We ran rev-vdW-DF2//r2SCAN+rVV10 on S/Ag(111) with 1.2 S atoms nm⁻² adsorbed on the originally clean surface (0.86 nm² slab cell) (remark: r2SCAN+rVV10 missed its lab check on level shifts) and found that its Φ is 5.14 eV and its change in work function from the unmodified surface is 0.40 eV.
We ran HSE06-D3(BJ)//r2SCAN+rVV10 on the reaction Si-H* + SiH2(NEt2)2 → Si-SiH2(NEt2)* + HNEt2 (ligand exchange on a hydrogen-ended surface) on dimerized Si0.5Ge0.5(100)-2×1 with one H adsorbed at each end of every dimer (in-plane supercell area 1.22 nm²) (remark: not checked against measurements; a higher saddle may lie on the way; a lower path may exist; one random arrangement of the alloy; the saddle covers only part of the step) and found that its activation energy from the adsorbed state is 0.92 eV, its energy of the transition state above the separated reactants is 0.10 eV and its effective energy barrier including the desorption step (largest climb from any state to any later state) is 0.92 eV.
We ran rev-vdW-DF2 on the band of the in-plane vibration of H bonded to three Ru (2 modes per cell) at the reacting site after the step Me* → CH2* + H* (earlier: Me is adsorbed alone) on clean Ru(0001) surface (1.0 nm² per periodic cell) (remark: such values missed their lab check in r2SCAN+rVV10; the product may have lower forms) and found that its harmonic band position averaged over modes with intensities as weights is 727 cm-1.
We ran DFT-HSE06 on interstitial H near the interface of orthorhombic Hf0.5Zr0.5O2(100) on amorphous Al2O3 (0.1 Å into the amorphous Al2O3 from interface 1, bonded to 1 O at charge +1, bonded to 2 Al at charge -1) (remark: one site in one model; a metastable level; the H stays a proton, with its electrons on the stack's own atoms; this method missed its lab check; includes rebonding) and found that its Franck–Condon level for the 0 → +1 charge change, measured up from the VBM of orthorhombic Hf0.5Zr0.5O2 is 3.83 eV, its structural relaxation energy after vertical charging, q = 0 to q = +1 is 1.30 eV and its mass-weighted displacement ΔQ between charge states +1 and 0 is 4.0 amu^½ Å.
We ran ωB97M-V//ωB97X-D3(BJ) on the reactant complex of the gas-phase abstraction Cu(iPr-amd) + O → Cu(CH3CH(CH3)NC(CH2)NCH(CH3)CH3) + OH (triplet; iPr-amd: N,N'-diisopropylacetamidinate) (remark: not checked against measurements) and found that its H − H(separated reactants) at 298 K is -250.1 kJ mol⁻¹.
We ran optB88-vdW on rev-vdW-DF2 geometries on an ordered monolayer of the thiol C11H22S (R-SH → RS* + H*, R = undec-10-enyl, H* on a surface anion) on bare wurtzite ZnO(10-10) (grafting density 4.47 molecules/nm², 3 per simulation cell) (remark: this kind of calculation missed its lab check; such changes were mostly too negative) and found that its surface-dipole contribution to the work function change on coating (vacuum-level step, no band bending) is -0.43 eV.
We ran DFT-r2SCAN on a Zn atom (bonded to 4 O; 3.83 Å from the defect) at interstitial H (charge +1; as a hydroxyl; nearest metals In at 2.6 Å, In at 2.6 Å, In at 2.8 Å, Zn at 2.9 Å and Zn at 3.1 Å) in amorphous ternary oxide containing indium and zinc in a mole ratio of 1 to 1 (remark: not checked against measurements; a learned potential made the glass; without the cell's charged background, about 0.2 eV higher per unit of positive charge; with the core hole its sign may differ) and found that its Zn 1s XPS binding energy shift (initial-state approximation) referenced to the mean of all Zn sites in the defect-free film is 0.08 eV and its initial-state zinc 1s core-electron binding energy minus that of the same atom without the defect is -0.10 eV.
When the Ga_Al–Ca_Al pair in AlN (charge +1, spin 1, about C1 symmetry, nucleus: Ca with 5 N at 2.16 to 2.86 Å, part of the defect, 2.22 Å from the atom with the most spin) is calculated with DFT-HSE06 (remark: the isotropic part lacks core polarization), the isotropic ⁴³Ca hyperfine coupling a is -22.1 MHz and the anisotropic ⁴³Ca hyperfine constant b (A∥ = a + 2b) is 3.45 MHz.
When tellurium-doped P6₃mc AlN with 1.39% substitution on the nitrogen sublattice (6.7×10²⁰ dopant atoms/cm³) (q = 0 dopants in a periodic supercell, undoped-host r2SCAN lattice parameters, site symmetry C_s, scalar-relativistic) is calculated with TASK on r2SCAN geometries (remark: not checked against measurements; other states lie between the host-like edges), the calculated change in E_g with doping (host-like valence edge to host-like conduction edge) is 0.079 eV.
When the Ba_In defect in bixbyite In2O3 (In(S6) site, q = -1, without phonon-carrier scattering, n_def = 1e20 cm⁻³) is calculated with HSE06 (partly with r2SCAN force constants) + T-matrix and Boltzmann transport (remark: the same calculation in r2SCAN missed its lab check on dopants that give free carriers; rough, as an atom is too loosely held to be harmonic), the average defect scattering rate of 0.5 THz phonons from mass contrast alone is 0.00057 ns⁻¹, the average defect scattering rate of 1 THz phonons from mass contrast alone is 0.0095 ns⁻¹, the average defect scattering rate of 1.5 THz phonons from mass contrast alone is 0.055 ns⁻¹, the average defect scattering rate of 2 THz phonons from mass contrast alone is 0.24 ns⁻¹, the average defect scattering rate of 3 THz phonons from mass contrast alone is 4.5 ns⁻¹ and the average defect scattering rate of 4 THz phonons from mass contrast alone is 3.3 ns⁻¹.
We ran RPBE on the bound vacancy–fluorine pair in Co (space group P6_3/mmc, No. 194) (ferromagnetic state, F–Co coordination number 9) and found that its ħω_min of the three F normal modes (frozen host) is 18 meV, its F LVM energy (middle of 3 modes, fixed host) is 18 meV and its ħω_max of the three F modes (fixed host) is 25 meV.
When a Cl atom (in Cl2Si; bonded to Si, and to Al of the surface; Cl-Si 2.17 Å, Cl-surface Al 2.39 Å) of the adsorbed product of the step SiCl3* → SiCl2* + Cl* (earlier: Si2Cl6 dissociates at its bond to SiCl3; SiCl3 = trichlorosilyl) on clean α-Al2O3(0001) (adsorbate coverage of 0.73 per nm²) is calculated with r2SCAN ΔSCF on r2SCAN+rVV10 geometries (remark: not checked against measurements; the product may have lower forms), the Cl 2p3/2 binding energy minus that of Cl bonded to Si in gaseous Si2Cl6 is -0.50 eV, the initial-state contribution to the Cl 2p3/2 core-level shift relative to Cl bonded to Si in gas-phase Si2Cl6 is 0.65 eV and the core-hole screening part of the Cl 2p3/2 CLS relative to Cl bonded to Si in an isolated Si2Cl6 molecule is -1.15 eV.
We ran r2SCAN-D4//ωB97X-D3(BJ) on the gas-phase protolysis Ru(Me-amd)2(CO)2 + HCOOH → Ru(Me-amd)(HCOO)(CO)2 + HMe-amd (HMe-amd: N,N'-dimethylacetamidine, Me-amd: N,N'-dimethylacetamidinate) (remark: the same calculation in ωB97M-V missed its lab check on activation energies; the saddle lies below the separated products) and found that its enthalpy barrier at 298 K with respect to the free reactants on the singlet potential energy surface is -1.5 kJ mol⁻¹.
When vacancy-assisted Fe migration in Mo2C (space group Pbcn, No. 60) (on the Mo site, paired with a V_Mo, axes a < c < b) is calculated with optB86b-vdW on r2SCAN geometries (remark: the same calculation in r2SCAN missed its lab check), the activation energy for diffusion with a frozen-in vacancy concentration is 2.23 eV.
We ran r2SCAN on HSE06 geometries on the Ir_Ge defect in rutile GeO2 (space group P4_2/mnm, No. 136) (charge +1, spin 1, about D2h symmetry, nucleus: O with 2 Ge at 1.89 to 1.95 Å and 1 Ir at 1.93 Å, 1.93 Å from the atom with the most spin, mean of 4 alike) (remark: in a test radical the isotropic part was over 25% off the all-electron value) and found that its isotropic ¹⁷O HFCC is -9.66 MHz and its ¹⁷O anisotropic hfi parameter (A∥ − a)/2 is -11.8 MHz.
When CoAl (space group Pm-3m, No. 221) (under (112)[-1-11] shear, all other stress components relaxed) is calculated with DFT-r2SCAN, the shortest interatomic distance d(Co–Co) at the highest stress for pairs that were neighbours before straining is 2.64 angstrom, the largest separation of initially neighboring cobalt atoms at the highest stress reached is 3.32 angstrom, the shortest interatomic distance d(Al–Al) at the highest stress for pairs that were neighbours before straining is 2.64 angstrom, the largest separation of initially neighboring aluminum atoms at the highest stress reached is 3.32 angstrom, the shortest Co–Al bond length at peak stress among bonds present in the unstrained crystal is 2.43 angstrom and the max. Co-Al interatomic distance at max. stress (zero-strain neighbor list) is 2.56 angstrom.
When bulk InP (F-43m) in which Sb substitutes for 6.25% of the P (N_Sb = 1.2×10²¹ cm⁻³) (without spin-orbit coupling, r2SCAN+rVV10 cell size and shape kept as before doping, periodically spaced neutral dopants) is calculated with TASK on r2SCAN geometries (remark: not checked against measurements), the Ω_cell × rms electron–dopant matrix element M_kk′ for k and k′ 1.07 Å⁻¹ apart at 0.81 eV from the band edge is 44 eV Å³.
We ran RPBE//rev-vdW-DF2 on the reaction (CH3)3CNH2* → (CH3)3CNH* + H* on Mo(110) precovered with 1.8 CH2CHCHCH2 per nm² (1.12 nm² cell) (remark: the layer has a lower arrangement that the search missed; any barrier to entering the layer is left out) and found that its transition-state energy relative to the gas-phase reactant is 0.83 eV.
When the Ga_Ru defect in Ru2Al3 (space group I4/mmm, No. 139) is calculated with PBEsol on r2SCAN geometries (remark: not checked against measurements), the dissolution energy of Ga with elemental bulk Ga and Ru as reference states is 1.61 eV.
We ran DFT-PBEsol on an adsorbed Zr atom on the Si termination of C49 ZrSi2(110) (lowest-energy surface reconstruction found within the (1×1) cell) (remark: the same calculation in r2SCAN missed its lab check on pure metals' adatoms; its lowest form is Si vacancy plus Zr on Si's site plus 2 × Si adatom; a lower path may exist; this form of the face wouldn't be stable in equilibrium) and found that its relative saddle energy (path ⊥ [001], unreconstructed defect taken as zero) is 1.92 eV.
When interstitial In near the interface of amorphous HfO2 on amorphous In3GaZn2O8 (2.3 Å into the amorphous In3GaZn2O8 from interface 1, bonded to 5 O at charge +3, bonded to 1 In + 4 O at charge +1) is calculated with TASK (remark: one site in one model; shallow levels aren't counted; includes a wider rearrangement of the stack), the most stable defect charge state with the Fermi energy at the amorphous In3GaZn2O8 valence-band edge is 3 e and the q(E_F = E_CBM), a-In3GaZn2O8 is 1 e.
We ran LAK with a full core hole on r2SCAN geometries on an O atom (neighbours Ga at 1.88 Å (which has 4 O), Ga at 1.90 Å (4 O), Ga at 1.91 Å (4 O); 2.08 Å from the defect) at an O vacancy (charge +2; the missing O was bonded to 3 Ga; nearest metals Ga at 2.0 Å, Ga at 2.1 Å, Ga at 2.2 Å, In at 3.2 Å and Ga at 3.7 Å) in amorphous ternary oxide containing indium and gallium in a mole ratio of 1 to 2 (1 eV line broadening, absolute energy scale set by the measured peak of ZnO) (remark: such values missed their lab check; a learned potential made the glass; includes a lasting rearrangement of the glass) and found that its oxygen K-edge XAS onset (0.25 Mb cross-section threshold) is 532.98 eV, its center of gravity of the O K-edge absorption from 528 to 548 eV is 538.76 eV, its photon energy of the 1st of 3 absorption maxima at the oxygen K edge is 534.3 eV, its absorption peak position E_peak at the O K edge (peak 2 of 3) is 537.3 eV and its energy of the 3rd of 3 absorption maxima at the oxygen K edge is 546.4 eV.
When an MFM capacitor at V = 0 (film: Pca21 ZrO2 (001), both electrodes: Mo (110)) (8 cation planes thick, bcc Mo strained to fit the film, abrupt single-domain model, polarization counted from cubic fluorite, with 1/2 O removed and 1/2 F added for each outermost cation at its top interface, polarized toward the top interface, planes counted from the interface that the polarization points away from) is calculated with r2SCAN+rVV10 (remark: not checked against measurements), the layer-averaged cation Bader charge (cation layer 7) is 2.68 e and the layer-averaged cation Bader charge (cation layer 8) is 2.22 e.
We ran DFT-r2SCAN on interstitial O near the Al2O3–GaAs(001) interface (Ga-terminated GaAs) (6.2 Å into the amorphous Al2O3 from interface 1, the upper cation-terminated (001) face of GaAs against Al2O3, bonded to 1 Al + 1 O at charge 0, bonded to 3 Al at charge -2, Fermi level at the VBM of GaAs, against O2 molecules) (remark: one site in one model; not checked against measurements) and found that its defect formation energy E_f for q = 0 is 0.49 eV.